Formula & Symmetry & Method & Remark & E$_{form}$ [eV atom⁻¹] \\
\hline
Cr4SnS8 & F-43m & TM & doubtful: it includes the strain energy of another functional's geometry & -0.51 \\
NiFeY$_{10}$Te$_{8}$ & P4/m & DFT-LDA & doubtful: it includes the strain energy of another functional's geometry & -1.12 \\